Ge2MoSi4W2(010) surface in Imm2, 19.6 Å thick film by WC => E_vac − EF 4.90 eV
Al2CoIr(110) surface in Fm-3m, 4.1 Å thick film by RPBE => E_vac − EF 4.70 eV
dhcp Pd(10-10) surface in P63/mmc, 4.7 Å thick film by RPBE => E_vac − EF 5.04 eV [observed: Pd (Fm-3m): work function = 5.12 eV (given as chemical potential of solid metal)]
Ge3Pd5Pt(010) surface in Amm2, 17.3 Å thick film by PBE => E_vac − EF 4.49 eV